Calculated properties

Crystal  Case  Theory  Remark  Harmonic frequency [cm^-1]
α-cristobalite SiO₂(101) with a single-silanol density of 4.9 nm⁻²  band of the bend of OH bonded to Hf (mixed with the torsion of OH bonded to Si; Hf-O stretch of OH bonded to Hf; one mode per cell) at the reacting site after the step Hf-O-H* + HfCl4 → Hf-O-HfCl3* + HCl (earlier: HfCl4 binds at O-H and loses Cl as HCl, then H2O replaces the grafted group's Cl with OH, releasing HCl (three times)), 1.6 nm² cell  rev-vdW-DF2  such values missed their lab check in r2SCAN+rVV10; the product may have lower forms  469
clean Si(001)-2×1  band of the Si-Si stretch of SiH2 bonded to two Si (mixed with the motion of the slab's own bonds; Si-Si stretch of SiH2 bonded to Si; one mode per cell) at the reacting site after the step Si2H6(g) → Si2H5* + H* (at the two atoms of one dimer (bare Si and bare Si)), 2.4 nm² cell  PBEsol  the product may have lower forms  447